Calculated properties

At the r²SCAN level, a neutral H interstitial defect (H_i) in ferroelectric orthorhombic HfO2 (in the oxygen-rich limit, using a cell of 24 atoms) shows a ΔE_f of 3.15 eV.

According to LDA, the neutral Ti vacancy (V_Ti) in cubic Co7Ti4Ge6 (Im-3m) (pure-element reservoirs, 34-atom supercell) (remark: doubtful: it includes the strain energy of another functional's geometry) has a ΔE_f of 3.22 eV.

At the GGA-PBE level, the neutral C vacancy (Vac_C) in rhombohedral NbVC2 (R-3m) (pure-element reservoirs, 28-atom supercell) shows a ΔE_f of -0.32 eV.

At the GGA-PBEsol level, the neutral Y vacancy (V_Y) in monoclinic AlY2Si2 (C2/m) (in-plane strain: +1.5% biaxial, plane: (001), cell size: 35 atoms, μ_i = μ_i(pure element)) shows a ΔE_f of 4.31 eV.

At the SevenNet-l3i5 (machine-learned potential) level, the neutral Ga vacancy (V_Ga) (next to 4 Sb) in monoclinic Al3Ga2AsSb4 (Cm) (pure-element reservoirs, 30-atom supercell) shows a ΔE_f of 1.18 eV.

At the GGA-PBE level, the neutral W vacancy (V_W) in tetragonal MoWO6 (P4cc) (pure-element reservoirs, 32-atom supercell) shows a ΔE_f of 17.69 eV.

According to RPBE, a neutral Pd interstitial (Pd_i) in Cu3Au-type Au3Pd (in the gold-rich limit, using a cell of 32 atoms) (remark: doubtful: it includes the strain energy of another functional's geometry) has a ΔE_f of 5.27 eV.

According to GGA-PBE, neutral Sn on the Si site (Sn_Si) (site 4 of 5) in monoclinic SnSi5Ge6 (Cm) (pure-element reservoirs, 36-atom supercell) has a ΔE_f of 0.17 eV.

According to rev-vdW-DF2, a neutral Cu interstitial defect (Cu_i) in trigonal Mg3ICl5 (P31m) (pure-element reservoirs, 27-atom supercell) has a ΔE_f of 3.49 eV.

According to PBE+D3(BJ), neutral As on the Ge site (As_Ge) in chalcopyrite CdGeAs2 (pure-element reservoirs, 32-atom supercell) (remark: doubtful: it includes the strain energy of another functional's geometry) has a ΔE_f of 1.01 eV.

According to r²SCAN, neutral Ta on the Nb site (Ta_Nb) in trigonal NbTaVC3 (P3m1) (pure-element reservoirs, 24-atom supercell) has a ΔE_f of -0.12 eV.

According to GGA-PBE, the neutral Zr vacancy (V_Zr) in tetragonal ZrOSe (P4/nmm) (pure-element reservoirs, 24-atom supercell) (remark: doubtful: it includes the strain energy of another functional's geometry) has a ΔE_f of 7.97 eV.

At the rev-vdW-DF2 level, a neutral Te vacancy in tetragonal FeTe (P4/nmm) (32-atom cell, Te-rich) shows a ΔE_f of 2.37 eV.

According to MACE-MPA-0 (machine-learned potential), neutral P on the Pt site (P_Pt) (site 4 of 5) in orthorhombic Tl2Pt10AsP (Pmmm) (pure-element reservoirs, 28-atom supercell) has a ΔE_f of 1.07 eV.

At the LDA level, neutral Al on the Ga site (Al_Ga) in tetragonal AlGaP2 (P-4m2) (pure-element reservoirs, 32-atom supercell) (remark: doubtful: it includes the strain energy of another functional's geometry) shows a ΔE_f of -0.44 eV.

At the LDA level, the neutral Al vacancy (V_Al) in rhombohedral AlGaO3 (R32) (pure-element reservoirs, 40-atom supercell) (remark: doubtful: it includes the strain energy of another functional's geometry) shows a ΔE_f of 13.00 eV.